Computed values

| crystal | symmetry | theory | C_abs/V of a small sphere in water (400–700 nm) [μm²/μm³] | C_abs/V of a small sphere in water (700–1350 nm) [μm²/μm³] |
|---|---|---|---|---|
| CsOS₂V₂ | P4/mmm | r2SCAN | 6.5 | 0.36 |